Calculations on SiHCl* on Si-terminated Mo5Si3(110) with rev-vdW-DF2 yield a net adsorbate charge (Bader partitioning of the electron density) of -0.19 e, a Δφ on adsorption at 1.01 nm² per adsorbate of 0.36 eV and a largest harmonic frequency of the adsorbed species of 2090 cm^-1. Calculations on F-precovered (10.9 nm⁻²), Al-terminated θ-CuAl2(001) with adsorbed HF (lateral cell area: 1.46 nm²) with rev-vdW-DF2 (remark: the surface itself rearranges; the layer rearranges into a lower form than its reference; the layer has a lower arrangement that the search missed; the search may have missed a lower arrangement of the layer; may include a further rebuilding of the surface) yield a net adsorbate charge (Bader partitioning of the electron density) of -0.10 e, a change in surface work function after adsorption of -0.21 eV and a largest harmonic frequency of the adsorbed species of 1953 cm^-1. With rev-vdW-DF2, we obtain for adsorbed CH3C(CH3)OH on Ir(111) a net adsorbate charge (Bader partitioning of the electron density) of -0.04 e, a Δφ on adsorption at 1.03 nm² per adsorbate of -0.86 eV and a largest harmonic frequency of the adsorbed species of 3507 cm^-1. Calculations on the WF6 adsorption complex on clean Ru(0001) (undissociated, 0.99 molecules/nm²) with r2SCAN+rVV10 yield a Bader net charge on the adsorbed molecule or its fragments of -1.10 e and a Φ(with adsorbate) − Φ(without adsorbate) of 0.90 eV. Calculations on Al(CH3)2BrCl* on Al/Sc-terminated Al3Sc(111) with rev-vdW-DF2 yield a net adsorbate charge (Bader partitioning of the electron density) of -0.79 e, a Δφ on adsorption at 1.16 nm² per adsorbate of 0.08 eV and a largest harmonic frequency of the adsorbed species of 3014 cm^-1. Calculations on adsorbed CH2CHCHCH on Mo(110) with rev-vdW-DF2 yield a net adsorbate charge (Bader partitioning of the electron density) of -1.37 e, a Δφ on adsorption at 1.12 nm² per adsorbate of -0.56 eV and a largest harmonic frequency of the adsorbed species of 3042 cm^-1. With rev-vdW-DF2, we obtain for CH3C(CH)OH* on Al-terminated RuAl(100) (remark: some starts fell apart, so it may be short-lived) a net adsorbate charge (Bader partitioning of the electron density) of -0.93 e, a Δφ on adsorption at 1.07 nm² per adsorbate of -0.50 eV and a largest harmonic frequency of the adsorbed species of 3607 cm^-1. Calculations on adsorbed WOCl4 on Si(111):H with every surface Si site bearing one H (undissociated, 0.87 molecules/nm²) with r2SCAN+rVV10 (remark: the gap nearly closes, so it's sensitive to the cell and method) yield a Bader net charge on the adsorbed molecule or its fragments of -0.11 e and a vacuum level shift ΔE_vac due to adsorption of 0.59 eV. Calculations on CF2 on am-SiO2 with a surface Si-CH3 concentration of 4.1×10¹⁴ cm⁻² (undissociated, 0.69 molecules/nm²) with r2SCAN+rVV10 (remark: one small patch, and a learned potential made the glass; at best metastable, as a reacted form is lower in r2SCAN+rVV10) yield a Bader net charge on the adsorbed molecule or its fragments of -0.01 e and a vacuum level shift ΔE_vac due to adsorption of 0.10 eV. Calculations on H2O on O/Rh(111) at an O precoverage of 11.9 atoms/nm² (lateral cell area: 1.01 nm²) with rev-vdW-DF2 yield a net adsorbate charge (Bader partitioning of the electron density) of 0.13 e, a change in surface work function after adsorption of -0.68 eV and a largest harmonic frequency of the adsorbed species of 3606 cm^-1. Calculations on CH3N(CH3)CHC* on Al/Ni-terminated NiAl(110) with rev-vdW-DF2 yield a net adsorbate charge (Bader partitioning of the electron density) of -1.33 e, a Δφ on adsorption at 0.94 nm² per adsorbate of -1.06 eV and a largest harmonic frequency of the adsorbed species of 3026 cm^-1. Calculations on Te(tBu)2 adsorbed on hydroxylated α-Al2O3(0001), with 15.3 bridging OH per nm² (undissociated, 0.73 molecules/nm²) with r2SCAN+rVV10 yield a Bader net charge on the adsorbed molecule or its fragments of 0.05 e and a vacuum level shift ΔE_vac due to adsorption of -0.05 eV. With r2SCAN+rVV10, we obtain for XeF2 adsorbed on 4H-SiC(0001), with one OH on each top Si atom (coverage 1.02 per nm², intact) (remark: an idealized termination) a Bader net charge on the adsorbed molecule or its fragments of 0.00 e and a vacuum level shift ΔE_vac due to adsorption of -0.04 eV. With r2SCAN+rVV10, we obtain for CO adsorbed on the clean Si-Co-Si-terminated CoSi2(111) surface (undissociated, 0.91 molecules/nm²) a Bader net charge on the adsorbed molecule or its fragments of -0.29 e and a Φ(with adsorbate) − Φ(without adsorbate) of 0.09 eV. With r2SCAN+rVV10, we obtain for CH2 on amorphous HfO2 with 6.7 OH/nm² (undissociated, 0.84 molecules/nm²) (remark: one small patch, and a learned potential made the glass; at best metastable, as a reacted form is lower in r2SCAN+rVV10; a bond of the surface opens) a Bader net charge on the adsorbed molecule or its fragments of -0.06 e, a vacuum level shift ΔE_vac due to adsorption of 0.06 eV and an absolute net spin population of the adsorbate from Hirshfeld analysis of 0.00 Bohr magnetons. Calculations on the HF adsorption complex on clean Ni(111) (undissociated, 1.20 molecules/nm²) with r2SCAN+rVV10 yield a Bader net charge on the adsorbed molecule or its fragments of -0.05 e, a Φ(with adsorbate) − Φ(without adsorbate) of -0.03 eV and an absolute net spin population of the adsorbate from Hirshfeld analysis of 0.01 Bohr magnetons. With r2SCAN+rVV10, we obtain for HfCp2Cl2 adsorbed on bare Co(0001) (coverage 1.19 per nm², intact) a Bader net charge on the adsorbed molecule or its fragments of -0.27 e, a Φ(with adsorbate) − Φ(without adsorbate) of -2.18 eV and an absolute net spin population of the adsorbate from Hirshfeld analysis of 0.03 Bohr magnetons. Calculations on SiMe3(OEt) adsorbed on TiN(111), with a full layer of O in the places of the next N, and H on one O in three (undissociated, 1.08 molecules/nm²) with r2SCAN+rVV10 (remark: an idealized termination) yield a Bader net charge on the adsorbed molecule or its fragments of 0.04 e and a Φ(with adsorbate) − Φ(without adsorbate) of -0.33 eV. Calculations on O2 on H-terminated diamond(100)-(2×1), one H per dimer atom (undissociated, 0.99 molecules/nm²) with r2SCAN+rVV10 yield a Bader net charge on the adsorbed molecule or its fragments of -0.02 e, a vacuum level shift ΔE_vac due to adsorption of 0.02 eV and an absolute net spin population of the adsorbate from Hirshfeld analysis of 1.98 Bohr magnetons. Calculations on SiBr3 on Si-terminated C54-TiSi2(111) with rev-vdW-DF2 yield a net adsorbate charge (Bader partitioning of the electron density) of -0.54 e, a Δφ on adsorption at 1.36 nm² per adsorbate of 0.61 eV and a largest harmonic frequency of the adsorbed species of 359 cm^-1. With r2SCAN+rVV10, we obtain for CF4 on OH-terminated hexagonal La2O3(0001) with 10.0 OH per square nanometre (undissociated, 0.83 molecules/nm²) (remark: one of several forms of this termination; the surface is metastable, as it has a lower form) a Bader net charge on the adsorbed molecule or its fragments of -0.04 e and a vacuum level shift ΔE_vac due to adsorption of 0.02 eV. Calculations on adsorbed (CH3)3CN on β-phase Mo2N(001) with a mixed Mo–N termination with rev-vdW-DF2 yield a net adsorbate charge (Bader partitioning of the electron density) of -0.93 e, a Δφ on adsorption at 1.08 nm² per adsorbate of -0.46 eV and a largest harmonic frequency of the adsorbed species of 3004 cm^-1. With rev-vdW-DF2, we obtain for Cp adsorbed on N-terminated ε-TaN(10-11) a net adsorbate charge (Bader partitioning of the electron density) of -0.99 e, a Δφ on adsorption at 1.12 nm² per adsorbate of -0.46 eV and a largest harmonic frequency of the adsorbed species of 3121 cm^-1. With r2SCAN+rVV10, we obtain for the H2 adsorption complex on clean Pt(111) (undissociated, 0.94 molecules/nm²) (remark: at best metastable, as a reacted form is lower in r2SCAN+rVV10) a Bader net charge on the adsorbed molecule or its fragments of 0.00 e and a Φ(with adsorbate) − Φ(without adsorbate) of -0.07 eV.